Calculated properties

Formula; Case; Theory; Remark; Energy relative to the bulk rutile (P42/mnm) phase and free O2 at 0 K [meV per cation]; Energy of the crystal that it was cut from relative to the bulk rutile (P42/mnm) phase [meV per cation]
free-standing (001)-oriented anatase TiO2 film (I41/amd, 6 cation layers thick); (2×2) cell, peroxide-type oxygen coverage of 2 added O per 57 Å² on each side; r2SCAN+rVV10; "not checked against measurements; these methods wrongly put other TiO2 phases below rutile"; 401.0; -4.3